First-principles data

crystal & symmetry & functional & wavenumber ν̃ of the most intense IR line [cm⁻¹] & intensity of the strongest IR band [km/mol] & total infrared absorption intensity [km/mol] & maximum polar LO phonon wavenumber [cm⁻¹] \\
\hline
LiPbP3O9 & P-1 & r2SCAN & 873 & 1349 & 10713 & 1329 \\